Computed values

At the r2SCAN+rVV10//rev-vdW-DF2 level, the elementary step CCHCHCCHC* + * → CCHCHC* + CHC* on Ru(0001) (remark: the same calculation in rev-vdW-DF2 missed its lab check) shows an E_TS − E_IS, with the adsorbed reactant as initial state of 1.12 eV.
At the optB88-vdW//rev-vdW-DF2 level, the reaction HMe-amd* → Me-amd* + H* on Al-terminated θ-CuAl2(001) (HMe-amd: N,N'-dimethylacetamidine, Me-amd: N,N'-dimethylacetamidinate) (remark: the same calculation in rev-vdW-DF2 missed its lab check) shows an E_TS − E_IS, with the adsorbed reactant as initial state of 1.07 eV and an apparent activation energy relative to the gas-phase reactant of -1.17 eV.
At the optB88-vdW//rev-vdW-DF2 level, the decomposition of chemisorbed or physisorbed HCHO to surface-bound HCO and H on Al/Ni-terminated NiAl(110) (remark: the same calculation in rev-vdW-DF2 missed its lab check) shows an E_TS − E_IS, with the adsorbed reactant as initial state of 0.84 eV and an apparent activation energy relative to the gas-phase reactant of -0.42 eV.
According to rev-vdW-DF2, the reaction Rh(acac)* → Rh(CH3C(O)CHC(CH2)O)* + H* on Rh(111) (acac: acetylacetonate) (remark: this method missed its lab check) has an E_TS − E_IS, with the adsorbed reactant as initial state of 0.35 eV.